Computed values

compound	functional	remark	result
the gas-phase reaction TaBr5 + H2O → TaBr4(OH) + HBr	PBE0-D3(BJ)	not checked against measurements; the barrier from the reactants' complex may be much higher	one-step activation enthalpy at 298 K relative to the separated reactants 10.3 kJ mol⁻¹; activation entropy ΔS‡ at 298 K and 1 bar, elementary step, referenced to the isolated reactants -142 J/(mol K)
gas-phase reaction As(OEt)3 → As(OH)(OEt)2 + C2H4	ωB97M-V//PBE0-D3(BJ)	not checked against measurements	HTS − H_reactants at 298 K, single step 247.3 kJ mol⁻¹; Gibbs free energy of activation at 298 K and 1 bar (one step) 249 kJ mol⁻¹; Gibbs free energy of activation at 500 K and 1 bar (one step) 250 kJ mol⁻¹; Gibbs free energy of activation at 700 K and 1 bar (one step) 250 kJ mol⁻¹
the gas-phase reaction CrCp2 + NH3 → CrCp(NH2) + CpH	CCSD(T)//PBE0-D3(BJ)	not checked against measurements; a ground state's spin is unsure; the program warned about an electronic state; the products need a change of spin; the barrier from the reactants' complex may be much higher	one-step activation enthalpy at 298 K relative to the separated reactants 119.4 kJ mol⁻¹
the gas-phase reaction Y(iBu)3 → YH(iBu)2 + Me2C=CH2	ωB97M(2)//PBE0-D3(BJ)	not checked against measurements; the saddle lies below the separated products	HTS − H_reactants at 298 K, single step 64.6 kJ mol⁻¹